Simulation summary

We ran r²SCAN on Ti8CN4 [R-3m] and found that its density of states N(E) averaged over approximately EF ± 0.4 eV is 0.510 states/eV per atom.
We ran PBEsol on Rh substituting for Co (site 2 of 3) in Co3Pd5Ni2 [P3m1] (11.1% Rh) and found that its density of states N(E) averaged over approximately EF ± 0.4 eV is 1.255 states/eV per atom, its spin polarization ratio near the Fermi energy is -54.92 %, its total spin moment per cell is 24.9 μ_B and its maximum local spin moment is 2.014 μ_B.